DFT results

When the gas-phase reaction SiCl3CH2CHCH2 → CH2CHCH2Cl + SiCl2 is calculated with RPBE//PBE0-D3(BJ) (remark: not checked against measurements), the ΔrH(298 K) is 253.0 kJ mol⁻¹. We ran CCSD(T)//PBE0-D3(BJ) on the gas-phase reaction SiF(CH3)3 → C2H6 + SiFCH3 (remark: not checked against measurements) and found that its ΔrH(298 K) is 250.6 kJ mol⁻¹. When the ligand redistribution Ga(C2H5)3(g) + AlCl3(g) → Ga(C2H5)2Cl(g) + Al(C2H5)Cl2(g) is calculated with r²SCAN-D4//ωB97X-D3(BJ) (remark: not checked against measurements), the ΔrH(298 K) is -14.8 kJ mol⁻¹. When the gas-phase reaction Hf(CH3)2Cp2 → Hf(CH2)Cp2 + CH4 is calculated with r²SCAN+rVV10//PBE0-D3(BJ) (remark: not checked against measurements), the ΔrH(298 K) is 172.5 kJ mol⁻¹.